With r2SCAN+rVV10 with HSE06 band edges, we obtain for the SrIn2P2 (10-10)/AlAs (110) heterojunction a band offset VBM(SrIn2P2) − VBM(AlAs) of 1.89 eV and a band offset CBM(SrIn2P2) − CBM(AlAs) of 0.914 eV.

Calculations on the YSb (100)/AlSb (100) interface with r2SCAN+rVV10 with HSE06 band edges (remark: this method failed a lab check: a barrier's change between two metals on one substrate) yield an n-type barrier height of 1.47 eV and a p-type barrier height of 0.0838 eV.

Calculations on C1 Re2 V2 (P-3m1, trigonal) with r²SCAN yield a net spin moment of 0.00 μB/atom.

Calculations on the Ta2C (01-11)/GaP (110) interface with r2SCAN+rVV10 (remark: this method failed a lab check: work of separation) yield an ideal work of separation of 2.09 J m-2.